Computed values

| Compound | Symmetry | Case | Method | Remark | Result |
|---|---|---|---|---|---|
| WSiC2 | P3m1 | neutral C vacancy (next to 4 W), 32-atom cell | revTPSS | - | density of states within about 0.4 eV of the Fermi level 0.294 states/eV per atom |
| ordered Ga0.125Al0.875 | Cmmm | point defect Sn_Ga, 1/4 substitution | DFT (PBEsol) | - | density of states within about 0.4 eV of the Fermi level 0.388 states/eV per atom |
| Ti3Ta3Ru4Cu2 | P-3m1 | Sc substituting for Ti (14-fold site), 16.7% Sc | DFT (PBEsol) | - | density of states within about 0.4 eV of the Fermi level 0.577 states/eV per atom |
| Pt | - | point defect Cu_Pt, 1/27 substitution | DFT-LDA | - | density of states within about 0.4 eV of the Fermi level 1.432 states/eV per atom |
| MoTaSe4 | P-6m2 | neutral point defect Va_Se (next to 3 Ta), supercell of 24 atoms | optB88-vdW | doubtful | density of states within about 0.4 eV of the Fermi level 0.342 states/eV per atom |
| CuNiFe | P3m1 | point defect Pt_Fe, 1/9 substitution | DFT (PBEsol) | - | density of states within about 0.4 eV of the Fermi level 0.866 states/eV per atom; spin polarisation near the Fermi level -45.02 %; net spin moment of the cell 25.48 μB; largest spin moment on one atom 2.459 μB |
| NbSSe | Pm | neutral H interstitial, 36-atom cell | GFN1-xTB (tight binding) | - | density of states within about 0.4 eV of the Fermi level 0.891 states/eV per atom |
| ordered Cd0.5Hg0.5Te | P4/mmm | - | DFT-LDA | - | density of states within about 0.4 eV of the Fermi level 0.430 states/eV per atom; energy of mixing from CdTe and HgTe in the Fm-3m structure 0.920 meV/atom |